Calculated properties

hexagonal GaN, Ta interstitial defect (Taᵢ), defect charge +3, concentration 1e20 cm⁻³, carrier-phonon scattering not included by r2SCAN + T-matrix and Boltzmann transport (remark: this method missed its lab check on dopants that give free carriers; the defect's scattering is probably a little low) → mean phonon-defect scattering rate τ⁻¹ at a frequency of 1 THz 4.5 ns⁻¹, mean phonon-defect scattering rate τ⁻¹ at a frequency of 1.5 THz 130 ns⁻¹, mean phonon-defect scattering rate τ⁻¹ at a frequency of 2 THz 18 ns⁻¹, mean phonon-defect scattering rate τ⁻¹ at a frequency of 3 THz 160 ns⁻¹, mean phonon-defect scattering rate τ⁻¹ at a frequency of 4 THz 170 ns⁻¹, mean phonon-defect scattering rate τ⁻¹ at a frequency of 6 THz 150 ns⁻¹
wurtzite AlN in P6₃mc, hexagonal, W replacing Al (WAl), 1 × 10²⁰ cm⁻³ defects in the +2 charge state, 1 unpaired electron each, excluding scattering by free carriers by HSE06 (partly with r2SCAN force constants) + T-matrix and Boltzmann transport (remark: the same calculation in r2SCAN missed its lab check on dopants that give free carriers; the defect's scattering is probably a little low; leaves out scattering by the defect's spin or reorientation; from a small supercell, whose images affect the defect strongly; the force constants are rough) → mean phonon-defect scattering rate τ⁻¹ at a frequency of 2 THz 25 ns⁻¹, mean phonon-defect scattering rate τ⁻¹ at a frequency of 3 THz 400 ns⁻¹, mean phonon-defect scattering rate τ⁻¹ at a frequency of 4 THz 250 ns⁻¹, mean phonon-defect scattering rate τ⁻¹ at a frequency of 6 THz 120 ns⁻¹, mean phonon-defect scattering rate τ⁻¹ at a frequency of 8 THz 120 ns⁻¹, mean phonon-defect scattering rate τ⁻¹ at a frequency of 12 THz 160 ns⁻¹